Computed values

Q: What does r2SCAN+SOC give for CB electrons in BaCaSn [Pnma] (remark: The undoped crystal's own electrons and holes change the coefficient by 10 μV/K or more up to 10¹⁸ per cm³ at 600 K and up to 10¹⁹ at 900 K, and the second set's often at heavier doping and lower temperature too. Those values hang on the gap, and on giving electrons and holes the same relaxation time. r2SCAN usually makes a gap too narrow. HSE06 gives these bands a gap of 0.57 eV)?
A: The Seebeck coefficient S at T = 300 K and doping concentration 1e+18 cm⁻³ is -368 μV/K, the Seebeck coefficient S at T = 300 K and doping concentration 1e+19 cm⁻³ is -182 μV/K, the Seebeck coefficient S at T = 300 K and doping concentration 1e+20 cm⁻³ is -59 μV/K and the Seebeck coefficient S at T = 300 K and doping concentration 1e+21 cm⁻³ is -47 μV/K.

Q: What does HSE06+SOC give for p-type carriers in AgPS [Pnma]?
A: The Seebeck coefficient S at T = 300 K and doping concentration 1e+18 cm⁻³ is 421 μV/K, the Seebeck coefficient S at T = 300 K and doping concentration 1e+19 cm⁻³ is 230 μV/K, the Seebeck coefficient S at T = 300 K and doping concentration 1e+20 cm⁻³ is 82 μV/K and the Seebeck coefficient S at T = 300 K and doping concentration 1e+21 cm⁻³ is 27 μV/K.

Task: estimate the r2SCAN+SOC result for CB electrons in Ba2MgBi2 [Ibam] (remark: The undoped crystal's own electrons and holes change the coefficient by 10 μV/K or more up to 10¹⁸ per cm³ at 600 K and up to 10¹⁹ at 900 K, and the second set's often at heavier doping and lower temperature too. Those values hang on the gap, and on giving electrons and holes the same relaxation time. r2SCAN usually makes a gap too narrow. HSE06 gives these bands a gap of 0.51 eV).
Answer: Seebeck coefficient S at T = 300 K and doping concentration 1e+18 cm⁻³ -425 μV/K, Seebeck coefficient S at T = 300 K and doping concentration 1e+19 cm⁻³ -237 μV/K, Seebeck coefficient S at T = 300 K and doping concentration 1e+20 cm⁻³ -116 μV/K and Seebeck coefficient S at T = 300 K and doping concentration 1e+21 cm⁻³ -45 μV/K

Task: estimate the r2SCAN+SOC result for CB electrons in LaSi3N5 [P212121].
Answer: Seebeck coefficient S at T = 300 K and doping concentration 1e+18 cm⁻³ -673 μV/K, Seebeck coefficient S at T = 300 K and doping concentration 1e+19 cm⁻³ -475 μV/K, Seebeck coefficient S at T = 300 K and doping concentration 1e+20 cm⁻³ -280 μV/K and Seebeck coefficient S at T = 300 K and doping concentration 1e+21 cm⁻³ -109 μV/K

Q: What does r2SCAN+SOC give for electrons in Ge2ON2 [Cmc21]?
A: The Seebeck coefficient S at T = 300 K and doping concentration 1e+18 cm⁻³ is -348 μV/K, the Seebeck coefficient S at T = 300 K and doping concentration 1e+19 cm⁻³ is -164 μV/K and the Seebeck coefficient S at T = 300 K and doping concentration 1e+20 cm⁻³ is -46 μV/K.

Q: What does r2SCAN+SOC give for p-type carriers in La3SbO3 [C2/m] (remark: The undoped crystal's own electrons and holes change the coefficient by 10 μV/K or more up to 10¹⁸ per cm³ at 900 K, and the second set's often at heavier doping and lower temperature too. Those values hang on the gap, and on giving electrons and holes the same relaxation time. r2SCAN usually makes a gap too narrow. HSE06 gives these bands a gap of 1.26 eV)?
A: The Seebeck coefficient S at T = 300 K and doping concentration 1e+18 cm⁻³ is 548 μV/K, the Seebeck coefficient S at T = 300 K and doping concentration 1e+19 cm⁻³ is 352 μV/K, the Seebeck coefficient S at T = 300 K and doping concentration 1e+20 cm⁻³ is 175 μV/K and the Seebeck coefficient S at T = 300 K and doping concentration 1e+21 cm⁻³ is 41 μV/K.

Q: What does HSE06+SOC give for CB electrons in MgSc2O4 [Fd-3m]?
A: The Seebeck coefficient S at T = 300 K and doping concentration 1e+18 cm⁻³ is -537 μV/K, the Seebeck coefficient S at T = 300 K and doping concentration 1e+19 cm⁻³ is -340 μV/K, the Seebeck coefficient S at T = 300 K and doping concentration 1e+20 cm⁻³ is -158 μV/K and the Seebeck coefficient S at T = 300 K and doping concentration 1e+21 cm⁻³ is -44 μV/K.

Q: What does HSE06+SOC give for p-type carriers in Bi2S3 [R-3c]?
A: The Seebeck coefficient S at T = 300 K and doping concentration 1e+18 cm⁻³ is 414 μV/K, the Seebeck coefficient S at T = 300 K and doping concentration 1e+19 cm⁻³ is 222 μV/K and the Seebeck coefficient S at T = 300 K and doping concentration 1e+20 cm⁻³ is 67 μV/K.

Task: estimate the HSE06+SOC result for holes in TaB [Cmcm].
Answer: Seebeck coefficient S at T = 300 K and doping concentration 1e+18 cm⁻³ -13 μV/K, Seebeck coefficient S at T = 300 K and doping concentration 1e+19 cm⁻³ -13 μV/K, Seebeck coefficient S at T = 300 K and doping concentration 1e+20 cm⁻³ -13 μV/K and Seebeck coefficient S at T = 300 K and doping concentration 1e+21 cm⁻³ -13 μV/K

Task: estimate the r2SCAN+SOC result for CB electrons in carobbiite (KF).
Answer: Seebeck coefficient S at T = 300 K and doping concentration 1e+18 cm⁻³ -416 μV/K, Seebeck coefficient S at T = 300 K and doping concentration 1e+19 cm⁻³ -224 μV/K and Seebeck coefficient S at T = 300 K and doping concentration 1e+20 cm⁻³ -74 μV/K

Q: What does HSE06+SOC give for CB electrons in Al3AsTe3 [Cm]?
A: The Seebeck coefficient S at T = 300 K and doping concentration 1e+18 cm⁻³ is -467 μV/K, the Seebeck coefficient S at T = 300 K and doping concentration 1e+19 cm⁻³ is -273 μV/K, the Seebeck coefficient S at T = 300 K and doping concentration 1e+20 cm⁻³ is -112 μV/K and the Seebeck coefficient S at T = 300 K and doping concentration 1e+21 cm⁻³ is -36 μV/K.

Q: What does HSE06+SOC give for CB electrons in AgInGeS4 [I-4]?
A: The Seebeck coefficient S at T = 300 K and doping concentration 1e+18 cm⁻³ is -324 μV/K, the Seebeck coefficient S at T = 300 K and doping concentration 1e+19 cm⁻³ is -145 μV/K and the Seebeck coefficient S at T = 300 K and doping concentration 1e+20 cm⁻³ is -39 μV/K.